Simulation summary

r2SCAN gives Cl trapped at a vacancy of Ti in TiB2 (space group P6/mmm) (Cl next to 6 B and 2 Ti) a minimum Cl-B distance of 2.03 Å, a minimum Cl-Ti distance of 2.33 Å and a distance from Cl to the nearest ideal Ti lattice site (vacant) of 0.88 Å.